Computed values

Crystal, Case, Theory, Remark, Mean length of the stretching bonds [Å], Cartesian force constant between the bond's two atoms (along the bond) [eV/Å²]
β-Si3N4(10-10) with NH2 and NH coverages of 4.5 and 4.5 nm⁻², "band of the antisymmetric C-H stretch of CH3 bonded to N (the highest in wavenumber of 3 such; 5 modes per cell) at the reacting site after the step N-H* + Hf(NMe2)4 → N-Hf(NMe2)3* + HNMe2, lateral cell size 1.3 nm²", r2SCAN+rVV10, the product may have lower forms, 1.096, 28.9